DFT results

Crystal, Symmetry, Case, Functional, Remark, "Huang Rhys factor (charge +2, from the geometry of charge +1)", "Effective phonon energy (charge +2, along the +2/+1 configuration coordinate) [meV]", "Huang Rhys factor (charge +1, from the geometry of charge +2)", "Effective phonon energy (charge +1, along the +2/+1 configuration coordinate) [meV]", Emission width at 0 K (electron capture at charge +2) [eV]
quartz (silicon(IV) oxide), P3₂21, "B interstitial, M_tot = 1 μ_B at q = +2, M_tot = 0 μ_B at q = +1, metastable state at q = +1", HSE06, one charge is never the lowest (negative U); one vibration describes it poorly; such values missed their lab check, 72, 41, 71, 31, 0.55